First-principles data

Within r2SCAN+rVV10, the reaction Se-Se + HCl → Se-Cl + H-Se of one molecule with one Se-Se bond in amorphous As2Se3 (at one 2.33 Å bond picked as typical, with the attacked Se bonded to 1 Se and 1 As, and the leaving Se to 1 Se and 1 As at an angle of 108° to the bond, before the molecule comes) (remark: a learned potential made the glass) is found to have a Bader charge on Se at the site of attack of -0.15 e and a net atomic charge of the leaving Se from Bader analysis of -0.17 e.